Calculated properties

crystal & space group & system & functional & remark & result & measured \\
\hline
AuCu$_3$Sn$_4$ & C2/m & ε$_{biax}$ = +1.6% in the (001) plane, all other strains zero & r2SCAN & - & density of electronic states g(E) within roughly 0.2 eV on either side of the Fermi level 0.318 states/eV per atom; strain energy 6.116 meV atom⁻¹; average in-plane normal stress (+ tensile, − compressive) 2.979 GPa & - \\
HfTi3Si4 & Pm & - & PBEsol & - & average volume per atom 15.1 Å³ per atom & - \\
K$_4$ZnAsP & R3m & +1.5% axial strain in the [11$\bar{2}$0] direction & r2SCAN & doubtful & direction-averaged hole mass m$_h$ (harmonic mean) 2.366 m₀ & - \\
ScInN$_2$ & C2 & - & PBE & - & density 6.331 g/cc; nearest-neighbor distance averaged over all atoms 2.271 Å; cell length a 11.34 Å; unit-cell parameter b 6.530 Å; c-axis lattice parameter 5.646 Å; angle between the a and c axes of the conventional cell 109.6 deg & - \\
MgScGaSnN4 & Pm & +2.4% biaxial strain in the (100) plane & PBEsol & without LO-TO splitting & top zone-centre optical mode 669 1/cm & - \\
Ti$_3$PdSi$_4$ & Pm & - & MACE-MPA-0 (machine-learned potential) & without LO-TO splitting & top zone-centre optical mode 369 1/cm & - \\
ZrSSe & - & 2D sheet & HSEsol & - & electron affinity χ 5.19 eV & - \\
Pd$_8$Ta$_3$Si & P$\bar{6}$m2 & - & PBEsol & - & average volume per atom 15.2 Å³ per atom & - \\
TiTaWAl$_9$ & Fmm2 & - & revTPSS & - & density of electronic states g(E) within roughly 0.4 eV on either side of the Fermi level 0.239 states/eV per atom & - \\
WSnSe$_4$ & Pmn2$_1$ & under an applied pressure of 4 GPa & r2SCAN & - & density of electronic states g(E) within roughly 0.4 eV on either side of the Fermi level 0.399 states/eV per atom & - \\
PbZnSSe & P3m1 & -0.75% axial strain in the [1$\bar{1}$00] direction & MACE-MPA-0+D3(BJ) (machine-learned potential) & - & average volume per atom 25.1 Å³ per atom & - \\
Heusler Co2MnGa & Fm-3m & - & PBE & - & density of electronic states g(E) within roughly 0.2 eV on either side of the Fermi level 0.533 states/eV per atom; mean Fermi velocity ⟨v$_F$⟩ 1.967 10⁵ m/s; electron spin polarization in an energy window around E$_F$ 76.10 %; maximum site-projected spin moment 2.599 μB & ordered moment = 3 μB (L21, for Mn) \\